Simulation summary

1. amorphous HfO2 on monolayer MoS2, Hf atom (bonded to 5 O at 2.03 to 2.27 Å and 1 S at 2.48 Å; 2.0 Å from the defect's centre; 2.2 Å into the amorphous HfO2 from the interface) at an O vacancy (charge 0; 1.1 Å into the amorphous HfO2 from the interface) in a stack: r2SCAN ΔSCF on HSE06+D3(BJ) geometries (remark: atoms' shifts narrowly missed their lab check; one small model of the interface; includes a wider rearrangement of the stack; atoms move off their sites; the frozen core made Hf's shifts 21% too large in test molecules) Hf 4f binding energy shift with respect to the same atom without the defect 0.10 eV
2. non-crystalline HfO2 on top of a single WSe2 monolayer, Hf atom (bonded to 6 O at 2.06 to 2.29 Å and 1 Cl at 2.47 Å; bonded to the added Cl; 2.7 Å into the amorphous HfO2 from the interface) at an O dangling bond (backed by two Hf) with Cl in place of the O (charge 0; 0.9 Å into the amorphous HfO2 from the interface) in a stack: r2SCAN ΔSCF on HSE06+D3(BJ) geometries (remark: atoms' shifts narrowly missed their lab check; one small model of the interface; the frozen core made Hf's shifts 21% too large in test molecules) Hf 4f BE shift (reference: mean peak position inside the amorphous HfO2, defect absent) 0.04 eV